## Ti4PTe5 in C2/m
r2SCAN results
remark: metallic, and in good metals electrons carry most of the heat
bulk over shear modulus: 1.45
longitudinal sound speed: 4.14 km/s
transverse sound speed: 2.48 km/s
mean sound speed: 2.74 km/s
Debye temperature: 284 K
minimum lattice thermal conductivity: 0.61 W/(m K)

## Y4Co3Al16 in P4/mmm
r2SCAN results
remark: metallic, and in good metals electrons carry most of the heat
bulk over shear modulus: 1.32
longitudinal sound speed: 7.03 km/s
transverse sound speed: 4.32 km/s
mean sound speed: 4.76 km/s
Debye temperature: 548 K
minimum lattice thermal conductivity: 1.3 W/(m K)

## CaZn2Sn2 in C2/m
r2SCAN results
remark: metallic, and in good metals electrons carry most of the heat
bulk over shear modulus: 1.83
longitudinal sound speed: 4.06 km/s
transverse sound speed: 2.28 km/s
mean sound speed: 2.54 km/s
Debye temperature: 264 K
minimum lattice thermal conductivity: 0.59 W/(m K)

## Hf3Ir2CuAl3 in P-62m
r2SCAN results
remark: metallic, and in good metals electrons carry most of the heat
bulk over shear modulus: 2.08
longitudinal sound speed: 4.87 km/s
transverse sound speed: 2.63 km/s
mean sound speed: 2.94 km/s
Debye temperature: 342 K
minimum lattice thermal conductivity: 0.86 W/(m K)

## NaLaCoWO6 in P21
r²SCAN+U results
bulk over shear modulus: 2.27
longitudinal sound speed: 5.68 km/s
transverse sound speed: 2.99 km/s
mean sound speed: 3.35 km/s
Debye temperature: 434 K
minimum lattice thermal conductivity: 1.2 W/(m K)

## BaSrP2O7 in Pnma
r2SCAN results
bulk over shear modulus: 1.99
longitudinal sound speed: 5.14 km/s
transverse sound speed: 2.82 km/s
mean sound speed: 3.14 km/s
Debye temperature: 375 K
minimum lattice thermal conductivity: 0.96 W/(m K)

## RbPdAlF6 in Pnma
r2SCAN results
bulk over shear modulus: 1.45
longitudinal sound speed: 4.33 km/s
transverse sound speed: 2.60 km/s
mean sound speed: 2.87 km/s
Debye temperature: 351 K
minimum lattice thermal conductivity: 0.89 W/(m K)

## Al(HPO4)(H2PO4)·H2O in P21/c
r²SCAN+rVV10 results
bulk over shear modulus: 1.45
longitudinal sound speed: 6.30 km/s
transverse sound speed: 3.78 km/s
mean sound speed: 4.18 km/s
Debye temperature: 598 K
minimum lattice thermal conductivity: 1.8 W/(m K)